formula, space group, case, functional, remark, strain normal to the (10-10) plane [%]
MgCdZn3O5, R3m, -3% biaxial strain in the (10-10) plane, PBE, -, 3.328
ordered Hf₀.₇₅Ti₀.₂₅N, R3̄m, +2.4% equibiaxial strain in (101̄0), PBE, -, -1.562
CdMnAsCl, R3m, -1% biaxial strain in the (10-10) plane, PBE, not the ground state, 1.284
ordered In₀.₄Ga₀.₆P₀.₂Sb₀.₈, R3m, -3% equibiaxial strain in (101̄0), PBE, -, 2.348